Simulation summary

- (110)-oriented Cu2Mg3Rh surface [P4/mmm], film 11.1 angstroms in thickness: PBEsol workfunction 4.15 eV
- lanthanum diantimonide [P4/nmm]: N12 computed band gap 0.00 eV; vs measured: LaSb2 (Cmce): band gap = 0 eV (a metal, no gap)
- HfSSe9Sn4, Al_{Sn} (site 2 of 4) in a sheet, 12.5% Al substitution: HISS (remark: doubtful) net magnetic moment of the simulation cell (spin only) 0.000 Bohr magnetons, highest spin moment of any atom 0.116 Bohr magnetons
- antimony selenide bromide [P3m1]: rVV10 elastic stiffness c44 12.09 GPa, Hill-averaged Poisson ratio 0.282
- Pt4NiCu4, (001) film, about 7 Å thick (on the ordered crystal's own axes), with Au for the outermost Cu: WC (remark: doubtful) N(E) within ~0.2 eV of EF 0.973 states/eV per atom
- Sc2In3GaN6 [C2/m], (100) surface, 4.8 Å film: r²SCAN computed band gap 0.00 eV
- (11-20)-oriented Ag2AuIn surface [P3m1], film 6.0 angstroms in thickness: PBEsol (remark: doubtful) N(E) within ~0.2 eV of EF 0.344 states/eV per atom
- Mg2FeRh4Ge [P4/mmm], neutral Fe-on-Mg antisite (site 2 of 2), 32-atom cell, from the pure elements: PET-OMat-S (machine-learned potential) energy of formation 0.97 eV
- MgCdHg2S4 [I-42m], Tl substituting for Cd, 1 in 8: PBEsol (remark: doubtful: the moment doesn't fit the electron count, so bands are partly filled on this k-mesh) net magnetic moment of the simulation cell (spin only) 0.750 Bohr magnetons, highest spin moment of any atom 0.132 Bohr magnetons
- (110)-oriented Cu5Mo surface [P4/mmm], film 9.0 angstroms in thickness: PBEsol workfunction 4.53 eV
- In2O6SiZn [R-3], Ge_{Si}, substituted fraction x = 1/4: DD-RSH-CAM computed maximum gap around the Fermi energy 4.357 eV, computed electronic gap between occupied and empty levels 4.357 eV
- (11-20)-oriented ordered Hf0.75Ti0.25P surface [P3m1], film 9.0 angstroms in thickness: HSE06 computed band gap 0.00 eV
- V4W3Mn [P4/mmm]: LDA computed band gap 0.00 eV
- Ir3Zn [I4/mmm], Cd substituting for Zn, 1 in 8: SOGGA N(E) within ~0.4 eV of EF 0.659 states/eV per atom
- (100)-oriented MoTa3 surface [Pmma], film 4.6 angstroms in thickness: PBEsol N(E) within ~0.2 eV of EF 1.240 states/eV per atom
- CaGa2Ni [Cmcm]: r2SCAN+rVV10 N(E) within ~0.2 eV of EF 0.434 states/eV per atom
- (100)-oriented RhSi2Y2 surface [P4/mbm], film 6.5 angstroms in thickness: r²SCAN specific surface energy 1.58 J m-2
- Al2BGaP4 [P3m1]: HSE03 computed band gap 1.36 eV
- (100)-oriented EuGa4 surface [I4/mmm], film 8.6 angstroms in thickness: PBEsol N(E) within ~0.2 eV of EF 1.021 states/eV per atom, spin polarization ratio near the Fermi energy 59.78 %, highest spin moment of any atom 6.824 Bohr magnetons
- A15 Mo3Si [Pm-3n], Sr substituting for Mo, 1 in 24: r²SCAN N(E) within ~0.4 eV of EF 0.485 states/eV per atom
- Ba8Ca [I4/mmm]: PET-MAD-S 1.6 (machine-learned potential) average volume per atom 62.4 Å3/atom
- CuInS2 [R3m], neutral S vacancy (next to 1 Cu and 3 In), 28-atom cell, from the pure elements: r²SCAN energy of formation 2.24 eV
- Pb5SSe7Sn3 [Pm], Se_{Pb}^{0} (site 2 of 5), 32-atom host supercell: TM computed maximum gap around the Fermi energy 0.351 eV, computed electronic gap between occupied and empty levels 0.351 eV
- InGaTe3 [C2], (100) surface, 12.8 Å film: HSE06 E_vac − E_VBM 5.11 eV
- Ti3VCo4 [P4/mmm]: r²SCAN (remark: doubtful: the run may have ended in a false, metastable or unconverged electronic or spin state) total magnetic moment per atom 0.40 μ_B/atom
- Mo2CrS2Se4 [P3m1]: r2SCAN+rVV10 cell length a 6.569 Å, c-axis lattice parameter 19.56 Å
- MoNbP3Ta [Cm]: PBEsol N(E) within ~0.2 eV of EF 0.387 states/eV per atom, modulus of rigidity (Hill average) 134.5 GPa, Young's modulus E in the Hill approximation 333.9 GPa, Hill-averaged Poisson ratio 0.242, polycrystalline P-wave velocity 6.811 km/s, transverse elastic wave velocity in the polycrystal 3.975 km/s
- Ag2CuNi3O6 [C2/m]: r²SCAN computed band gap 0.00 eV
- InSb2S4F, Ge substituting for Sb (5-fold site) in a sheet, 1 in 8: EV93 net magnetic moment of the simulation cell (spin only) 1 Bohr magnetons, highest spin moment of any atom 0.288 Bohr magnetons
- D019 Fe3Sn, Cd_{Fe}, substituted fraction x = 1/18: r2SCAN+rVV10 ΔE_sub 1.23 eV
- CoPt7 [Fm-3m], Cu_{Co}, substituted fraction x = 1/4: PBEsol+DMFT largest lasting magnetic moment of any d shell in the paramagnetic regime 1.880 Bohr magnetons, largest unscreened (instantaneous) d-shell local moment 1.991 Bohr magnetons
- CaGaInPd2, film, in (100) orientation,, thickness: approx. 9 Å, indexing: ordered cell: rev-vdW-DF2 N(E) within ~0.2 eV of EF 0.501 states/eV per atom